reaction GaCl2(AsH3)(g) + e⁻ → GaCl2⁻(g) + AsH3(g) by r2SCAN-D4//ωB97X-D3(BJ) (remark: not checked against measurements) -> thermodynamic energy threshold E_thr at 0 K -2.55 eV
CH2C(O)CHCC(C)CC(a) → CHC(O)CHCC(C)CC(a) + H(a) on the Ru(10-11) facet by rev-vdW-DF2 (remark: not checked against measurements) -> surface reaction energy ΔE, each adsorbate in its own cell -0.10 eV
amorphous SiO2 with 4.1 OH per 100 Å² of surface, (cyclopentadienyl)tris(dimethylamido)hafnium adsorbed on a full inhibitor layer of butyltrihydroxysilane (bound by Si(nBu)(OH)3 + H* → SiC4H11O2* + H2O; 2.8 per nm²), less one molecule per cell,, 1.45 nm² cell by transition-state theory on rev-vdW-DF2//r2SCAN+rVV10 (remark: not checked against measurements; a better pose may have been missed; one patch of a glass that a learned potential made; the slab has a lower form; with estimated vibrations) -> lg(k_des/s⁻¹), molecular desorption, T = 150 °C 11.9
borosilicate glass with a 4:15 molar ratio of boron to silicon (model composition Si30B8O72), one Ar atom, at one cell's lowest site, centred 3.39 Å from the nearest atom of the undisturbed glass, closest contact Ar to O 3.41 Å, at rest by r2SCAN+rVV10 (remark: the glass is a bond-switching model) -> maximum guest harmonic frequency in the frozen-host approximation 30 cm-1
Pd_Te point defect in suspended monolayer 2H-MoTe2 by dielectric-dependent range-separated hybrid r2SCAN (remark: a charge is only barely stable; such values missed their lab check) -> charge-state transition level (+1/0) referenced to the VBM 0.08 eV, charge-state transition level (+1/0) under the CBM 1.82 eV, defect level ε(+1/0) with respect to the vacuum level -5.32 eV
Cu2O(100) with 5.6×10¹⁴ cm⁻² bridging OH (copper native oxide model), reaction Ta(NMe2)5 → Ta(NMe2)4* + NMe2* (with further changes of bonds; Ta(NMe2)5 = pentakis(dimethylamido)tantalum), 1.43 nm² cell, gas at 10 Pa by transition-state theory on r2SCAN+rVV10 (remark: this method missed its lab check on sticking probabilities; the saddle may be that of another motion; with estimated vibrations) -> log10(ν / s⁻¹) of the reaction out of the adsorbed state at 250 °C 11.1, log10 of the rate constant from the adsorbed state in s⁻¹ at 250 °C 5.3
InGaZnO4 (P2/m), N on O's site next to W on In's site, with its cations ordered, in its lowest form at each charge by HSE (remark: the supercell may bias an open shell's anisotropy; not checked against measurements) -> shift of the defect formation energy on -1.5% hydrostatic volume change, q = +1, Fermi level pinned at the valence band maximum 10 meV, shift of the defect formation energy on +1.5% hydrostatic volume change, q = +1, Fermi level pinned at the valence band maximum -14 meV, ΔE_form (-2% biaxial strain, (001) plane, q = +1, E_F at VBM) -276 meV, ΔE_form (+2% biaxial strain, (001) plane, q = +1, E_F at VBM) 290 meV, ΔE^f (q = +1, E_F = E_v, σ ∥ [100], ε = -1%) -51 meV, ΔE^f (q = +1, E_F = E_v, σ ∥ [100], ε = +1%) 48 meV
amorphous In-Ga-Zn oxide (In:Ga:Zn = 1:2:1), Ga atom (bonded to 4 O; 2.95 Å from the defect) at interstitial H (charge +1; as a hydroxyl; nearest metals Ga at 2.5 Å, In at 2.7 Å, Zn at 2.7 Å, In at 2.9 Å and Ga at 2.9 Å) by HSE06 on r2SCAN geometries (remark: such values missed their lab check; a learned potential made the glass) -> ⁷¹Ga C_Q 14.0 MHz
BO* dissociation to B* and O* on γ-TiAl(110) with Al termination by RPBE//rev-vdW-DF2 (remark: not checked against measurements) -> surface reaction energy ΔE, each adsorbate in its own cell 0.04 eV
NiAl (#221), O_i migration, under 1 bar each of H2O and H2, as if the solution stayed dilute and no compound formed by PBEsol + harmonic transition-state theory on rescaled r2SCAN geometries and vibrations (remark: not checked against measurements; rough, as the barrier is comparable to kT) -> log10 P (permeability in atoms/m/s, T = 100 °C) -6.0, log10 P (permeability in atoms/m/s, T = 400 °C) 5.7, log10 P (permeability in atoms/m/s, T = 800 °C) 11.3
otherwise H-covered 3C-SiC(001)-2×1, band of the C-C stretch of CH bonded to C and Si (one mode per cell) at the reacting site after the step C2H2(g) → C2H2* (at the two atoms of one dimer (bare Si and bare Si)), 1.5 nm² cell by r2SCAN+rVV10 (remark: the product may have lower forms) -> vibrational frequency in the harmonic approximation 1472 cm-1, harmonic freq. (deuterated, H → D) 1443 cm-1
wurtzite CdS (#186), nickel on the cadmium site by DD-RSH-CAM (remark: this method missed its lab check) -> only stable charge state 0.00 e
reaction AlH2(acac)* → AlH(acac)* + H* on Al-terminated θ-CuAl2(001), acac: acetylacetonate by rev-vdW-DF2 -> d_TS(Al-H), breaking bond 2.12 angstrom, transition-state imaginary-mode wavenumber with immobile slab atoms, sign dropped 565 cm-1, ZPE correction to the forward barrier -0.10 eV
gas-phase dissociative ionization e⁻ + Me2C=CH2 → CH3C(CH)CH3 + H⁺ + 2 e⁻, parent molecule: isobutene by r2SCAN-D4//ωB97X-D3(BJ) -> thermodynamic energy threshold E_thr at 0 K 18.16 eV
wurtzite AlN (#186), magnesium on the aluminum site, charge 0, spin 1/2, about C3v symmetry, nucleus: N with 3 Al at 1.84 to 1.88 Å and 1 Mg at 1.99 Å, 3.33 Å from the atom with the most spin, mean of 3 alike by DD-PBE0 on HSE06 geometries -> isotropic hyperfine parameter A_iso of ¹⁴N 1.36 MHz, ¹⁴N dipolar HFCC A_dip (A∥ = A_iso + 2A_dip) 2.10 MHz, local spin population from Voronoi analysis 0.038 electrons
a-HfO2 and a-SiO2 between two TiN(001) electrodes (+1.7 O/nm²), O atom (bonded to 4 Hf at 2.09 to 2.58 Å; 2.4 Å from the defect's centre; 4.0 Å into the amorphous HfO2 from the electrode's outer plane) at an O vacancy (4.5 Å into the amorphous HfO2 from the electrode's outer plane) in a stack by r²SCAN (remark: one small model of the interface; a lower structure may be missing) -> Bader atomic charge Q_B(O) in the electronic ground state -1.37 e, core-hole-induced increase in on-site electron occupation for bands within about 1 eV of E_F 0.00
S at the Mo(110)/α-Al2O3(0001) coincidence interface with Al-terminated α-Al2O3, one solute atom per 0.77 nm², matched at 11:4 surface cells, rotated by 7.1°, Al2O3 strained by 2.4% and -3.9% by r²SCAN (remark: not checked against measurements; an idealized interface, with no sites tried inside the Al2O3; the cell's two interfaces act on each other across the thin layer) -> energy change on moving the solute from a substitutional site in bulk Mo to the most stable segregation site -2.85 eV
wurtzite-structure AlN with 16.7% of its cation sites occupied by Gd, (0001) film at -2% biaxial strain, one quasi-random Al40Gd8N48 cell, single domain by r2SCAN+rVV10 (remark: not checked against measurements) -> e33 1.19 C/m2, e31 -0.75 C/m2, e15 -0.58 C/m2, effective piezoelectric stress coefficient e31,f of a clamped film -1.18 C/m2
a-InGaZnO (In:Ga:Zn = 2:1:2), O atom (bonded to 2 In and 1 Ga; 2.89 Å from the defect) at interstitial H (charge +1; as a hydroxyl; nearest metals Zn at 2.4 Å, Zn at 2.5 Å, In at 2.8 Å, Ga at 3.0 Å and In at 3.1 Å) by r²SCAN (remark: such values missed their lab check; a learned potential made the glass) -> ¹⁷O QCC (C_Q) 5.28 MHz, EFG asymmetry parameter η 0.48
diamond cubic Si, complex of an oxygen interstitial defect and a hydrogen interstitial defect, charge +1, Cs symmetry, local vibrational mode: the highest of 4, an asymmetric Si-H-Si stretch by HSE06 at r2SCAN's lattice (remark: rough, as the stretch pulls hard on its neighbours) -> harmonic vibrational frequency (64-site supercell, single k-point) 1934 cm-1
gaseous Sc(OH)⁺, doublet, cation of: hydroxoscandium by ωB97X-D3(BJ) -> zero-point energy correction 0.348 eV
gas-phase dissociative ionization e⁻ + Al(nBu)Cl2 → Al(nBu)Cl + Cl⁺ + 2 e⁻ by r2SCAN-D4//ωB97X-D3(BJ) (remark: not checked against measurements) -> thermodynamic energy threshold E_thr at 0 K 18.07 eV
anatase TiO2 (I41/amd), C migration by the vacancy mechanism, path: the lowest for long-range travel along one line, on O's site, paired with a vacancy of O, charge 0 by HSE (remark: not checked against measurements) -> diffusion energy barrier 2.09 eV
the reaction SiHF2* → SiHF* + F* on Ni/Si-terminated NiSi(111) by harmonic transition-state theory on RPBE//rev-vdW-DF2 (remark: the saddle has no imaginary mode on a rigid slab) -> log10 of the rate constant of the forward reaction in s⁻¹ at 200 °C 4.3, log10 of the rate constant of the forward reaction in s⁻¹ at 300 °C 5.7, log10 of the rate constant of the forward reaction in s⁻¹ at 400 °C 6.7, log10 of the site-normalized backward rate constant in s⁻¹ at unit coverages, 300 °C 3.1